Computed values

| Crystal | Symmetry | Functional | Remark | Enthalpy of formation [eV atom⁻¹] | measured |
|---|---|---|---|---|---|
| InAlNSb | P2221 | HSE06 | doubtful: it relaxed to a cell whose proportions differ from the given one's by over 8% | 0.00 | - |
| cesium iodate (CsIO3) | Pmn21 | GGA-PBEsol | - | -1.13 | CsIO3 (phase not stated): formation enthalpy = -526.3 kJ/mol (298 K) |